Calculated properties

With DFT (r2SCAN), we obtain for RhCuO₂ (P6₃/mmc) a Debye-averaged speed of sound of 2.90 km s⁻¹, a max. P-wave velocity VP over all directions of 7.80 km s⁻¹, a min. single-crystal sound speed (all directions) of 1.94 km s⁻¹, a polycrystalline acoustic impedance of 41.8 MRayl and a minimum lattice thermal conductivity at room temperature (Cahill model) of 1.03 W/m·K.

With DFT (r2SCAN), we obtain for FeAsS (P2₁/c) a Debye-averaged speed of sound of 4.96 km s⁻¹, a max. P-wave velocity VP over all directions of 7.72 km s⁻¹, a min. single-crystal sound speed (all directions) of 3.96 km s⁻¹, a polycrystalline acoustic impedance of 45.4 MRayl and a minimum lattice thermal conductivity at room temperature (Cahill model) of 1.24 W/m·K.

Calculations on TaGaZn₂N₄ (I4̄2m) with DFT (r2SCAN) yield a Debye-averaged speed of sound of 3.48 km s⁻¹, a max. P-wave velocity VP over all directions of 6.43 km s⁻¹, a min. single-crystal sound speed (all directions) of 2.50 km s⁻¹, a polycrystalline acoustic impedance of 45.1 MRayl and a minimum lattice thermal conductivity at room temperature (Cahill model) of 1.10 W/m·K.

With r2SCAN+rVV10, we obtain for TlPdCsAs₂ (Cmcm) a Debye-averaged speed of sound of 1.21 km s⁻¹, a max. P-wave velocity VP over all directions of 2.65 km s⁻¹, a min. single-crystal sound speed (all directions) of 0.71 km s⁻¹, a polycrystalline acoustic impedance of 15.7 MRayl and a minimum lattice thermal conductivity at room temperature (Cahill model) of 0.26 W/m·K.

With DFT (r2SCAN), we obtain for MgB₂C₂ (Pbcn) a Debye-averaged speed of sound of 6.49 km s⁻¹, a max. P-wave velocity VP over all directions of 16.10 km s⁻¹, a min. single-crystal sound speed (all directions) of 3.46 km s⁻¹, a polycrystalline acoustic impedance of 27.7 MRayl and a minimum lattice thermal conductivity at room temperature (Cahill model) of 1.74 W/m·K.

With DFT (r2SCAN), we obtain for Sm2OSeF2 (P63/m) a Debye-averaged speed of sound of 2.99 km s⁻¹, a max. P-wave velocity VP over all directions of 5.31 km s⁻¹, a min. single-crystal sound speed (all directions) of 2.55 km s⁻¹, a polycrystalline acoustic impedance of 33.8 MRayl and a minimum lattice thermal conductivity at room temperature (Cahill model) of 0.78 W/m·K.